First-principles data

Within r2SCAN+U, MnGeTeO6 in P312 (at 600 K) is found to have a κL,a of 6.1 W m-1 K-1, a b-axis lattice thermal conductivity of 6.1 W m-1 K-1 and a κL along c of 3.0 W m-1 K-1. P-type carriers in CsKNa2Li12Si4O16 in I4/m, #87 was studied in r2SCAN + SOC (remark: The holes are so heavy that they may hop rather than move in bands, which the calculation assumes), where its max. power factor/τ (T = 300 K) equals 7.3 ×10¹⁰ W/(m K² s), its max. power factor/τ (T = 600 K) equals 9.4 ×10¹⁰ W/(m K² s) and its max. power factor/τ (T = 900 K) equals 9.6 ×10¹⁰ W/(m K² s). AgZnAsO4 in I-4, #82 was studied in r2SCAN meta-GGA (remark: signs depend on the cell's orientation), where its clamped-ion electro-optic coefficient r63 equals -0.73 pm/V, its clamped-ion electro-optic coefficient r13 equals -0.46 pm/V, its clamped-ion electro-optic coefficient r51 equals -0.50 pm/V and its clamped-ion electro-optic coefficient r41 equals -0.78 pm/V. Within r2SCAN meta-GGA, hexagonal barium dibromide in P-62m, #189 (remark: signs depend on the cell's orientation) is found to have a d11 coefficient for second-harmonic generation of -0.81 pm/V. Within r2SCAN+U, Ag2CuFeF7 in C2/c is found to have a one-dimensional rms displacement of Ag atoms at 298 K of 0.156 Å, a one-dimensional rms displacement of Cu atoms at 298 K of 0.106 Å, a one-dimensional rms displacement of Fe atoms at 298 K of 0.091 Å and a one-dimensional rms displacement of F atoms at 298 K of 0.147 Å. Within r2SCAN meta-GGA, the copper ruthenium oxide Cu2Ru3O8 in C2/m, #12 is found to have a mean Cu on-site force constant of 144 N/m, a mean Ru on-site force constant of 492 N/m and a mean O on-site force constant of 215 N/m. Within r2SCAN meta-GGA, intermetallic MgTiRhGa in F-43m, #216 is found to have an E_above_hull of 65 meV atom⁻¹, a cohesive energy of 4.23 eV per atom and a crystallographic density Dx of 6.82 g/cm3. tantalum(IV) selenide in P-6m2, #187 was studied in r2SCAN+rVV10, where its DOS(EF) (with SOC) equals 0.61 per eV per atom. the tantalum cobalt aluminum antimonide Ta2Co2AlSb in I-42d, #122 was studied in r2SCAN meta-GGA, where its highest longitudinal piezoelectric constant e equals 0.78 C/m2, its maximum longitudinal piezoelectric coefficient d33* equals 4.0 pC/N, its largest shear piezoelectric strain coefficient equals 7.0 pC/N, its hydrostatic d coefficient magnitude equals 0.0 pC/N, its longitudinal g_max equals 15.1 mV m/N and its maximum k_t² equals 0.7 %. Conduction electrons in lithium molybdenum sulfide LiMoS2 in P-1, #2 was studied in r2SCAN + SOC (remark: The undoped crystal's own electrons and holes change the coefficient by 10 μV/K or more up to 10¹⁸ per cm³ at 900 K, and the second set's often at heavier doping and lower temperature too. Those values hang on the gap, and on giving electrons and holes the same relaxation time. r2SCAN usually makes a gap too narrow. HSE06 gives these bands a gap of 1.59 eV), where its max. power factor/τ (T = 300 K) equals 18 ×10¹⁰ W/(m K² s), its max. power factor/τ (T = 600 K) equals 28 ×10¹⁰ W/(m K² s) and its max. power factor/τ (T = 900 K) equals 30 ×10¹⁰ W/(m K² s). Within r2SCAN meta-GGA, the magnesium zinc sulfide Mg2ZnS3 in Cc, #9 is found to have an electronic dielectric constant of 4.24, an ionic part of the relative permittivity of 2.74, a refractive index of 2.06, a n_max − n_min of 0.010, a below-bandgap Fresnel reflectance of 0.120 and an αe of 16.1 Å³ per formula unit. Ba3Bi2Te2S4 in R-3m was studied in r2SCAN+rVV10, where its specific heat at constant volume at 298 K equals 0.219 J/(g K). the tungsten molybdenum sulfide WMo2S6 in P3m1, #156 was studied in r2SCAN+rVV10, where its E_form equals -1.0 eV per atom. Hf4AlC2S in P-6m2, #187 was studied in PBEsol + SOC, where its median phonon energy weighted by contribution to the resistivity at 77 K equals 18 meV. Within r2SCAN meta-GGA, magnesium molybdate in Cmcm, #63 (at 600 K) is found to have a frequency at 50% cumulative lattice thermal conductivity of 86 1/cm and a frequency at 90% cumulative lattice thermal conductivity of 301 1/cm. Mg3HgS4 in P-43m was studied in r2SCAN meta-GGA, where its one-dimensional rms displacement of Mg atoms at 298 K equals 0.120 Å, its one-dimensional rms displacement of Hg atoms at 298 K equals 0.148 Å and its one-dimensional rms displacement of S atoms at 298 K equals 0.114 Å.